DFT results

Q: What does MACE-MPA-0 (machine-learned potential) give for neutral Li_i in CdZn5O6 (space group P3m1, No. 156) (pure-element reservoirs, 36-atom supercell)?
A: The ΔEf is -0.39 eV.

Q: What does PET-OMat-S (machine-learned potential) give for neutral Ti_Al in Ti2CuAl (space group Cmmm, No. 65) (pure-element reservoirs, 32-atom supercell)?
A: The ΔEf is 1.15 eV.

Q: What does PET-OMat-S (machine-learned potential) give for neutral Vac_Ti in rock-salt TiN (32-atom cell, Ti-rich growth conditions)?
A: The ΔEf is 3.35 eV.

Task: estimate the r²SCAN result for neutral Vac_Pt in L10 PdPt (32-atom cell, Pd-rich growth conditions) (remark: doubtful: it includes the strain energy of another functional's geometry).
Answer: ΔEf 1.40 eV

Task: estimate the LAK result for neutral C_W in WSiC2 (space group R3m, No. 160) (pure-element reservoirs, 28-atom supercell) (remark: doubtful: it includes the strain energy of another functional's geometry).
Answer: ΔEf 1.52 eV

Q: What does PET-OMat-S (machine-learned potential) give for neutral Vac_Al (next to 1 As and 3 P) in Al2PAs (space group P3m1, No. 156) (pure-element reservoirs, 36-atom supercell)?
A: The ΔEf is 4.88 eV.

Q: What does GGA-PBE give for neutral Se_i in Mg2Cd3Hg3Se8 (space group P222, No. 16) (pure-element reservoirs, 32-atom supercell)?
A: The ΔEf is 1.23 eV.

Task: estimate the GGA-PBE result for a neutral Cr-on-Fe antisite in CrFeO3 (space group R-3) (40-atom cell, from the pure elements).
Answer: ΔEf -1.52 eV

Task: estimate the GGA-PBEsol result for neutral As_In in InAs (space group P3m1, No. 156) (36-atom cell, As-rich growth conditions) (remark: doubtful).
Answer: ΔEf 1.15 eV

Task: estimate the PET-OMat-S (machine-learned potential) result for neutral Vac_As (next to 1 Ga and 3 In) in In2GaPAs2 (space group Cm, No. 8) (pure-element reservoirs, 36-atom supercell).
Answer: ΔEf 2.14 eV

Q: What does rev-vdW-DF2 give for neutral Vac_Bi in SnBiSbSe4 (space group R3m, No. 160) (pure-element reservoirs, 28-atom supercell)?
A: The ΔEf is 2.30 eV.

Task: estimate the GGA-PBEsol result for neutral O_i in TiNbC2 (space group P4/mmm, No. 123) (pure-element reservoirs, 32-atom supercell).
Answer: ΔEf 1.65 eV

Task: estimate the GGA-PBE result for neutral Ga_Mn in MnGa4 (space group Im-3m, No. 229) (30-atom cell, Mn-rich growth conditions).
Answer: ΔEf 3.86 eV

Q: What does rVV10 give for neutral F_i in Mo3ReS7Te (space group P3m1, No. 156) (pure-element reservoirs, 36-atom supercell)?
A: The ΔEf is -2.29 eV.

Task: estimate the GGA-PBE result for neutral Vac_In in InP3 (space group R-3m, No. 166) (32-atom cell, In-rich growth conditions).
Answer: ΔEf 2.45 eV

Task: estimate the LDA result for a neutral Se vacancy (site 2 of 6) in MgCd4ZnSe6 (space group Pm) (24-atom cell, from the pure elements).
Answer: ΔEf 2.70 eV